- amorphous InGaZnO4 of low density (5.24 g/cm³), O atom (bonded to 1 In, 1 Ga and 1 Zn; 3.89 Å from the defect) at an O vacancy (charge 0; the missing O was bonded to 2 Ga and 2 Zn; nearest metals Ga at 1.5 Å, Ga at 1.6 Å, Zn at 2.5 Å, Zn at 3.3 Å and Zn at 3.6 Å): LAK on r2SCAN geometries (remark: such values missed their lab check; a learned potential made the glass) quadrupole coupling C_Q of ¹⁷O 3.68 MHz